Calculated properties

We ran HSE12s on IrNb (Cmmm, No. 65) and found that its computed band gap is 0.00 eV. In the lab, IrNb (phase not stated) shows a band gap of 0 eV (a metal, no gap).
We ran GW (G₀W₀@PBE) on RbLiSe (P4/nmm) (on the lattice of KLiSe) and found that its computed band gap is 4.35 eV.